DFT results

Compound, Space group, Case, Functional, Remark, Surface energy [J/m²]
perovskite YGaO3, Pnma, (120) surface, r2SCAN meta-GGA, -, 1.54
LuScVFe3, No. 36, (130) face, r2SCAN meta-GGA, -, 1.94
Ni8Be3AlSi4, No. 146, "(11-23) face, non-spin-polarized", r2SCAN meta-GGA, -, 2.27
Rb3BaNi2Ir2O12, No. 160, (02-21) face, r2SCAN meta-GGA, -, 0.57
Mn3Ir4Ge, No. 187, (0001) face, r2SCAN meta-GGA, -, 2.03
SmGdCrNiSi4, No. 59, (010) face, r2SCAN meta-GGA, -, 1.47
Cr3Mn2, No. 113, (001) face, r2SCAN+rVV10, -, 2.13
CsRb2TlAt4, R-3m, (11-20) surface, r2SCAN+rVV10, -, 0.21
Y7Mg2H10, I4/mmm, (001) surface, r2SCAN meta-GGA, -, 1.05
CuOsO3, No. 167, (11-20) face, r2SCAN meta-GGA, -, 1.04
antiperovskite Rb3AuO, No. 221, (100) face, r2SCAN meta-GGA, -, 0.20
NaLi2B3C3, No. 62, (100) face, r2SCAN meta-GGA, may be polar, 1.73
Mn23B6, Fm-3m, (111) surface, r2SCAN meta-GGA, -, 1.94
NbVMn6, No. 123, (110) face, r2SCAN meta-GGA, -, 1.85
Ni9Ge, No. 123, (103) face, r2SCAN meta-GGA, -, 2.45
Na6Cd2O2(O2)3, No. 160, (11-20) face, r2SCAN+rVV10, perhaps lowered by a distortion, 0.91